compound & symmetry & system & functional & remark & result & measured \\
\hline
MnGa$_2$ & No. 123 & - & r²SCAN & - & mean surface energy of the equilibrium morphology 1.092 J m⁻²; particle flatness (Wulff model) 1; elongation of the Wulff polyhedron 1.01; sphericity (Wulff construction) 0.93; formation energy of a 5 nm nanoparticle -0.016 eV atom⁻¹ & - \\
post-perovskite CaPtO$_3$ & - & - & r²SCAN & - & formation energy -1.79 eV atom⁻¹ & - \\
Cu2InBSe4 & I-4 & - & r2SCAN+rVV10 & - & volume 20.3 Å^3/atom & - \\
Pr$_7$HfNi$_8$Bi$_8$ & No. 216 & - & HSE06 & 4f moments left out & net spin moment 0.00 μB/atom & - \\
Cu2HgSnTe2S2 & C2 & (001) surface & r2SCAN+rVV10 & - & surface formation energy 0.50 J m⁻² & - \\
T2-MgAl$_2$C$_2$ & No. 164 & - & r²SCAN & - & shear modulus G 101 GPa; Young modulus 245 GPa & - \\
Sc$_2$SiSe & No. 166 & - & r2SCAN+rVV10 & - & theoretical VBM–CBM gap 0.00 eV & - \\
L12 LaPd3 & Pm-3m & - & r²SCAN & - & net spin moment 0.00 μB/atom & - \\
Hf6RuPb2 & P-62m & - & r²SCAN & - & net spin moment 0.00 μB/atom & - \\
MgTiGa$_2$ & No. 123 & (102) face & r²SCAN & - & work function φ 4.14 eV & - \\
witherite (BaCO3) & Pnma & - & HSE06 & - & theoretical VBM–CBM gap 6.28 eV & - \\
La2MgTiO6 & P21/c & - & r2SCAN+U & - & static dielectric constant 31.0 & static permittivity 27 (ceramic, microwave frequency, sol-gel) \\
BaSrLa$_8$Si$_6$O$_{26}$ & No. 143 & (0001) face & r²SCAN & may be polar & surface formation energy 1.72 J m⁻² & - \\
BaPt & No. 166 & - & r2SCAN+rVV10 & - & theoretical density 7.42 g/cm³; energy above the lowest-energy combination of other phases 154 meV per atom; crystal binding energy relative to isolated atoms 4.87 eV atom⁻¹; DOS at E$_F$ 0.70 per eV per atom & - \\
MgGaO(BO3) & Pnma & neutral O vacancy, O-rich & HSE06 & - & defect formation energy 5.45 eV & - \\
CaGe$_4$O$_9$ & No. 150 & - & HSE06 & - & theoretical smallest direct gap 5.19 eV; theoretical band gap with SOC 5.11 eV & - \\
Ca2Mn(PO4)2·2H2O & P-1 & (110) surface & r2SCAN+U+rVV10 & - & surface formation energy 0.64 J m⁻² & - \\
L12 HfIr$_3$ & - & single copper impurity atom & r²SCAN & - & Cu solution enthalpy 0.20 eV; solution energy of Cu at the solubility limit 0.20 eV; V(cell with one Cu solute) − V(pristine cell) -1.5 Å^3; change in heat of solution ΔH$_{sol}$ on going from the elemental reference to saturation 0.00 eV & - \\
Mg2HgCdS4 & I-4 & - & r2SCAN+rVV10 & - & theoretical density 4.27 g/cm³; energy above the lowest-energy combination of other phases 42 meV per atom; crystal binding energy relative to isolated atoms 3.32 eV atom⁻¹ & - \\
MnTi2O4 & I41/a & - & r2SCAN+U+rVV10 & the magnetic order is undecided & maximum local magnetic moment 4.04 μB; J$_s$ 0.43 T; energy gain of the FM state over the most stable alternative spin configuration -21 meV per magnetic atom & - \\
In$_3$Al$_8$AsP$_{12}$ & No. 1 & - & r²SCAN & - & volume 22.0 Å^3/atom & - \\
Sn$_3$Ge & No. 115 & - & r2SCAN+rVV10 & - & formation energy 0.04 eV atom⁻¹ & - \\
Ag$_4$HgGe$_2$S$_7$ & No. 9 & - & r2SCAN+rVV10 & - & shear modulus G 13 GPa; Young modulus 37 GPa & - \\
ZnBeSi$_2$N$_4$ & No. 7 & (010) face & DD-RSH-CAM, as a correction to r2SCAN+rVV10 & - & E$_{vac}$ − E$_{CBM}$ (DD-RSH-CAM) 0.88 eV; E$_{vac}$ − E$_{VBM}$ (DD-RSH-CAM, lowest-energy surface) 7.74 eV & - \\
Ti$_{24}$Mo$_8$C$_{24}$N & No. 6 & no spin & r²SCAN & - & volume 11.1 Å^3/atom & - \\
GeMo$_4$S$_8$ & No. 216 & - & DD-r2SCANH with spin-orbit coupling & - & theoretical VBM–CBM gap 0.63 eV & - \\
Y3GeN2 & C2/m & (001) surface & r²SCAN & - & work function φ 3.24 eV & - \\
CaHfN$_2$ & No. 96 & neutral vacant N site, N-rich & r²SCAN & - & defect formation energy 4.23 eV & - \\
Zn$_3$Ni$_3$(AsO$_4$)$_4$ & No. 14 & - & r2SCAN+U & - & formation energy -1.47 eV atom⁻¹ & - \\
Cu$_2$HgSiSeS$_3$ & No. 31 & - & r2SCAN+rVV10 & - & volume 19.7 Å^3/atom & - \\
Cu$_2$Al$_2$TeSe$_3$ & No. 5 & - & r2SCAN+rVV10 & - & shear modulus G 30 GPa; Young modulus 79 GPa & - \\
Er2SiI2 & R-3m & (0001) surface & HSE06, as a correction to r2SCAN+rVV10 & 4f levels left out & HSE06 depth of the valence band maximum below the vacuum level 4.64 eV; EA (HSE06, most stable surface) 4.35 eV & - \\